r2SCAN+rVV10 predicts that H1 I1 Pu1 [P4/nmm] has an E_f of -1.01 eV/atom.

r2SCAN+rVV10 gives VHSe [P21/m] an E_f of -0.51 eV/atom.